Simulation summary

Calculations on C8H6CuN3 (space group No. 14) with r²SCAN+rVV10 yield a mean Bader basin volume (Cu) of 15.8 Å³, a mean Bader basin volume (C) of 9.9 Å³, a mean Bader basin volume (N) of 12.9 Å³ and a mean Bader basin volume (H) of 6.0 Å³.
With r²SCAN, we obtain for Ti3Pt7 (space group No. 12) a reflectance (450 nm) of 60 %, a reflectance (550 nm) of 59 %, a reflectance (633 nm) of 57 % and a reflectance (650 nm) of 57 %.